Simulation summary

At the r²SCAN level, ordered TaSb0.25As1.75 in P1 shows a ρ_calc of 10.15 g/cc, an average nearest-neighbor distance of 2.630 Å, a unit-cell parameter a of 5.046 Å, a b of 6.890 Å, a unit-cell parameter c of 7.127 Å and a mean separation ⟨d⟩ between arsenic and its 5 closest neighbors of 2.713 Å.
According to PBEsol, AgCr4NiS8 in F-43m (remark: doubtful) has a ρ_calc of 4.537 g/cc, an average nearest-neighbor distance of 2.284 Å, a unit-cell parameter a of 9.739 Å and a mean bond length between the S site and its 4 nearest neighbours of 2.330 Å.
At the r²SCAN level, La2PdPt in Amm2 shows a ρ_calc of 9.457 g/cc, an average nearest-neighbor distance of 3.052 Å, a unit-cell parameter a of 4.586 Å, a b of 3.988 Å, a unit-cell parameter c of 11.12 Å and a mean bond length between the Pt site and its 9 nearest neighbours of 3.095 Å.
According to r²SCAN, D03 Fe3Ge (+3% (110) biaxial strain) has a ρ_calc of 8.142 g/cc, an average nearest-neighbor distance of 2.467 Å, a minimum distance from Fe to its nearest neighbors of 2.466 Å, a longest Fe–neighbour distance in the first coordination sphere of 2.566 Å and a strain perpendicular to the (110) plane of -2.974 %.
According to r²SCAN, WSe3 (tungsten triselenide) in Im-3 (-3% (001) biaxial strain) has a ρ_calc of 8.197 g/cc, an average nearest-neighbor distance of 2.454 Å, a minimum distance from W to its nearest neighbors of 2.444 Å, a longest W–neighbour distance in the first coordination sphere of 2.487 Å and a strain perpendicular to the (001) plane of 1.177 %.
According to r²SCAN, ScAuCo4 in F-43m has a ρ_calc of 9.924 g/cc, an average nearest-neighbor distance of 2.546 Å, a unit-cell parameter a of 6.838 Å and a mean bond length between the Au site and its 16 nearest neighbours of 2.868 Å.
According to r²SCAN, Co2CdGe2 in P-3m1 has a ρ_calc of 8.415 g/cc, an average nearest-neighbor distance of 2.367 Å, a unit-cell parameter a of 4.284 Å, a unit-cell parameter c of 4.663 Å and a mean bond length between the Cd site and its 6 nearest neighbours of 2.584 Å.
At the r²SCAN level, TiTaRuAl3 in Amm2 shows a ρ_calc of 7.418 g/cc, an average nearest-neighbor distance of 2.708 Å, a unit-cell parameter a of 4.040 Å, a b of 3.902 Å, a unit-cell parameter c of 11.67 Å and a mean bond length between the Ru site and its 12 nearest neighbours of 2.764 Å.
According to r²SCAN, NaLiAl2O4 in R-3m (1 + 1 superlattice) has a ρ_calc of 3.547 g/cc, an average nearest-neighbor distance of 1.993 Å, a unit-cell parameter a of 2.829 Å, a unit-cell parameter c of 29.96 Å, a mean separation ⟨d⟩ between lithium and its 6 closest neighbors of 2.113 Å and a mean separation ⟨d⟩ between sodium and its 6 closest neighbors of 2.313 Å.
According to r²SCAN, YMo5 in P4/mmm has a ρ_calc of 9.043 g/cc, an average nearest-neighbor distance of 2.761 Å, a unit-cell parameter a of 3.191 Å, a unit-cell parameter c of 10.26 Å and a mean bond length between the Y site and its 14 nearest neighbours of 3.173 Å.
According to r²SCAN, Sr4O3F2 in C2/m has a ρ_calc of 4.253 g/cc, an average nearest-neighbor distance of 2.482 Å, a unit-cell parameter a of 12.26 Å, a b of 3.626 Å, a unit-cell parameter c of 9.267 Å and a lattice parameter β (conventional cell) of 124.1 deg.
According to r²SCAN, TiMoSi4C6 in Pmm2 has a ρ_calc of 4.052 g/cc, an average nearest-neighbor distance of 1.915 Å, a unit-cell parameter a of 3.132 Å, a b of 3.137 Å, a unit-cell parameter c of 13.69 Å and a mean bond length between the Ti site and its 4 nearest neighbours of 2.038 Å.
According to PBEsol, CoInSi in P2_1/m has a ρ_calc of 7.339 g/cc, an average nearest-neighbor distance of 2.395 Å, a unit-cell parameter a of 4.607 Å, a b of 3.951 Å, a unit-cell parameter c of 5.261 Å and a lattice parameter β (conventional cell) of 107.5 deg.
According to r²SCAN, AlY2Sc in P4/mmm has a ρ_calc of 3.902 g/cc, an average nearest-neighbor distance of 3.220 Å, a unit-cell parameter a of 3.482 Å, a unit-cell parameter c of 8.765 Å and a mean bond length between the Al site and its 12 nearest neighbours of 3.254 Å.
At the r²SCAN level, Ag2HgSnS2Te2 in C2 shows a ρ_calc of 6.145 g/cc, an average nearest-neighbor distance of 2.575 Å, a unit-cell parameter a of 13.77 Å, a b of 6.082 Å, a unit-cell parameter c of 6.088 Å and a lattice parameter β (conventional cell) of 115.1 deg.
According to r²SCAN, Nb4VW3Al4 in P2/m has a ρ_calc of 9.189 g/cc, an average nearest-neighbor distance of 2.703 Å, a unit-cell parameter a of 5.117 Å, a b of 5.184 Å, a unit-cell parameter c of 7.372 Å and a lattice parameter β (conventional cell) of 90.55 deg.